First-principles data

Calculations on Zr_Hf in C14 HfMn2 (space group No. 194) (substituted fraction x = 1/12) with MS1 (remark: doubtful: it includes the strain energy of another functional's geometry) yield a substitutional energy of 5.6 eV.